| Formula | System | Theory | Remark | Principal ²⁷Al hyperfine coupling of smallest magnitude [MHz] | Principal ²⁷Al hyperfine coupling of second-largest magnitude [MHz] | Largest-magnitude principal component of A(²⁷Al) [MHz] |
|---|---|---|---|---|---|---|
| 2H-aluminum nitride | B_Al-O_N pair, charge 0, spin 1/2, about Cs symmetry, nucleus: Al with 4 N at 1.87 to 1.92 Å, 3.09 Å from the atom with the most spin, mean of 2 alike | hybrid DFT (HSE06) | the isotropic part lacks core polarization | 13.6 | 14.2 | 17.4 |
| wurtzite gallium(III) nitride | Al_Ga-B_Ga pair, charge +1, spin 1/2, about Cs symmetry, nucleus: Al with 4 N at 1.88 to 1.89 Å, part of the defect, 1.89 Å from the atom with the most spin | hybrid DFT (HSE06) | the isotropic part lacks core polarization | -26.4 | -29.4 | -30.2 |
| alpha-aluminium oxide | Ru_i, charge +1, spin 1/2, about Ci symmetry, nucleus: Al with 6 O at 1.81 to 2.13 Å and 1 Ru at 2.24 Å, 2.24 Å from the atom with the most spin, mean of 2 alike | hybrid DFT (HSE06) | the isotropic part lacks core polarization | -12.2 | -15.2 | -15.3 |
| cubic diamond (carbon) | Al_C-B_C pair, charge +1, spin 1/2, about Cs symmetry, nucleus: Al with 3 C at 1.80 to 1.84 Å and 1 B at 1.92 Å, part of the defect, 1.84 Å from the atom with the most spin | hybrid DFT (HSE06) | probably depends on the cell's size; the isotropic part lacks core polarization | -25.9 | -81.0 | -84.6 |
| quartz-type germanium oxide | Al_Ge-N_O pair, charge 0, spin 1, about C1 symmetry, nucleus: Al with 3 O at 1.70 to 1.71 Å and 1 N at 1.97 Å, part of the defect, 1.97 Å from the atom with the most spin | hybrid DFT (HSE06) | the isotropic part lacks core polarization | -10.7 | -14.5 | -14.7 |
| 3C-silicon carbide | Al_Si-C_Si pair, 3C polytype, charge 0, spin 1/2, about Cs symmetry, nucleus: Al with 4 C at 1.95 to 2.19 Å, part of the defect, 2.19 Å from the atom with the most spin | hybrid DFT (HSE06) | the isotropic part lacks core polarization | -18.4 | -57.0 | -57.8 |